Simulation summary

| formula | space group | system | functional | remark | result | lab value |
|---|---|---|---|---|---|---|
| La2FeAlO6 | R-3, #148 | under biaxial strain of +3% in the (0001) plane | GGA-PBEsol | - | strain normal to the (0001) plane -2.100 % | - |
| TiNbMo2 | Fm-3m, #225 | - | MACE-MPA-0 (machine-learned potential) | - | bulk modulus 182 GPa | - |
| Mo4Se7Te | Pm | +1.5% biaxial strain in the (001) plane | GW (G0W0 from PBE) | - | theoretical band gap 0.91 eV | - |
| CrCl2 | Pnn2, #34 | under biaxial strain of -2.4% in the (001) plane | GGA-PBEsol | doubtful | mean electron effective mass 1.51 electron masses | - |
| TiTaSi2 | Pmmm, #47 | - | SCAN | - | density of states within about 0.2 eV of the Fermi level 0.477 states/eV per atom; mean Fermi velocity 5.828 10⁵ m/s | - |
| Cs2AuF4 | I4/mmm, #139 | - | GGA-PBEsol | - | volume 21.6 Å³ per atom | - |
| TiNi4Al | F-43m, #216 | - | r²SCAN+rVV10 | - | density of states within about 0.2 eV of the Fermi level 0.793 states/eV per atom | - |
| GaSbSe3 | - | freestanding sheet | GGA-PBEsol | - | work function 5.20 eV | - |
| VS2 | P-3m1 | - | PBE+D3(BJ) | - | elastic constant C13 18.18 GPa; elastic constant C33 57.60 GPa; elastic constant C44 26.84 GPa; Poisson's ratio (Hill average) 0.183 | - |
| HfTaSi | Amm2 | +1.5% uniaxial strain along [010] | GGA-PBEsol | - | density of states within about 0.2 eV of the Fermi level 0.717 states/eV per atom | - |
| rock-salt RbF | Fm-3m, #225 | - | GGA-PBE | - | theoretical smallest direct gap 5.544 eV | band gap 10.4 eV |
| Sc2In3AlN6 | Pmm2 | at 2 GPa | GGA-PBEsol | - | lattice constant a 3.163 Å; lattice constant b 4.527 Å; lattice constant c 9.522 Å; density 6.643 g/cm³; mean distance to the nearest neighbour 2.193 Å; shortest distance from Sc to its first shell of neighbours 2.148 Å | - |
| LaH2 | Fm-3m, #225 | same cell size and shape as LuH2 | r²SCAN | - | density of states within about 0.2 eV of the Fermi level 0.215 states/eV per atom; mean Fermi velocity 7.301 10⁵ m/s; elastic constant C11 165.2 GPa; elastic constant C12 196.5 GPa; elastic constant C44 12.45 GPa | - |
| YAgO2 | P-6m2, #187 | P-6m2 symmetry prior to optimization | GGA-PBE | doubtful | density of states within about 0.2 eV of the Fermi level 0.111 states/eV per atom | - |
| pyrochlore La2Ti2O7 | Fd-3m, #227 | +3% (001) biaxial strain, out-of-plane dimension fixed | MS2 | - | theoretical smallest direct gap 2.981 eV | unstrained La2Ti2O7 (P21): optical gap 4.0 eV |
| wurtzite ZnS | - | +2.4% (0001) biaxial strain, out-of-plane dimension fixed | HSE06@PBE | - | theoretical smallest direct gap 2.981 eV | unstrained ZnS (2H, P63mc): band gap 3.91 eV (2 K, gap at Gamma) |